First-principles data

slab model of the tetragonal Hf0.5Zr0.5O2 (101) surface (P42/nmc, free-standing, 6 cation layers), indexed on a 3.6 × 3.6 × 5.2 Å cell, Hf and Zr in alternate planes, with 2 H2O taken up on each face per 45 Å² cell / r2SCAN on r2SCAN+rVV10 geometries (remark: not checked against measurements) / energy with respect to the bulk monoclinic (P21/c) phase and isolated H2O at 0 K: 177.1 meV per cation / relative energy of the parent bulk polymorph, referenced to bulk monoclinic P21/c: 114.1 meV per cation
freestanding ZrO2 membrane with (100) faces and 6 cation layers, derived from the monoclinic P21/c polymorph, with 2 H2O taken up on each face per 28 Å² cell / HSE06 on r2SCAN+rVV10 geometries (remark: not checked against measurements) / energy with respect to the bulk monoclinic (P21/c) phase and isolated H2O at 0 K: -6.4 meV per cation
freestanding HfO2 membrane with (100) faces and 6 cation layers, derived from the monoclinic P21/c polymorph, with 2 H2O taken up on each face per 27 Å² cell / r2SCAN on r2SCAN+rVV10 geometries (remark: not checked against measurements) / energy with respect to the bulk monoclinic (P21/c) phase and isolated H2O at 0 K: -34.6 meV per cation